Calculated properties

Pb4GeSTe4 (I4mm) was studied in PBEsol, where its ΔE_f equals -0.30 eV per atom. rhombohedral NaBrF6 (R-3m, no. 166) was studied in HSE06, where its ΔE_f equals -1.33 eV per atom. rhombohedral ordered Cd0.4Hg0.6S (R3m, no. 160) was studied in PBEsol, where its ΔE_f equals -0.35 eV per atom. Hf4Co (Ibam) was studied in r2SCAN (remark: doubtful: it includes the strain energy of another functional's geometry), where its ΔE_f equals -0.08 eV per atom. Within r2SCAN, monoclinic Hf3P4 (C2/m, no. 12) is found to have a ΔE_f of -1.15 eV per atom. monoclinic Ga2AlZr6N3 (C2/m, no. 12) was studied in GAM (remark: doubtful: it includes the strain energy of another functional's geometry), where its ΔE_f equals -0.75 eV per atom. Within PET-OMat-S (machine-learned potential), TiNi6Al (Pmm2) is found to have a ΔE_f of -0.41 eV per atom. Within SevenNet-0 (machine-learned potential), hexagonal AlRu3U2 (P6_3/mmc, no. 194) (remark: doubtful: it relaxed to a cell whose proportions differ from the given one's by over 8%) is found to have a ΔE_f of -0.38 eV per atom. Within PET-OMat-S (machine-learned potential), tetragonal Co6IrMo (P4/mmm, no. 123) is found to have a ΔE_f of 0.05 eV per atom. Within optPBE-vdW, rhombohedral AuSr8N4 (R-3m, no. 166) (remark: doubtful: it includes the strain energy of another functional's geometry) is found to have a ΔE_f of -0.73 eV per atom. Within PET-OMat-S (machine-learned potential), orthorhombic Mn4TaTi3 (Fmmm, no. 69) is found to have a ΔE_f of -0.30 eV per atom. Within RPA@r2SCAN, tetragonal ZnBeO2 (I-42d, no. 122) (remark: doubtful: it includes the strain energy of another functional's geometry) is found to have a ΔE_f of -2.36 eV per atom. YBi (Pm-3m) was studied in RPA@r2SCAN, where its ΔE_f equals -0.73 eV per atom. When YBi (NaCl type, Fm-3m) is measured, the formation enthalpy is -44 kcal/mol. HgIn4P4Te (R3m) was studied in SCAN (remark: doubtful: it includes the strain energy of another functional's geometry), where its ΔE_f equals -0.27 eV per atom. rhombohedral Co3NbSi4 (R3, no. 146) was studied in BLYP, where its ΔE_f equals -0.11 eV per atom. Within LDA, Ir7In (Fm-3m) is found to have a ΔE_f of 0.04 eV per atom.